Computed values

Task: estimate the DFT (PBEsol) result for monoclinic Ge4P2BrI [Cm, no. 8].
Answer: formation energy -0.09 eV/atom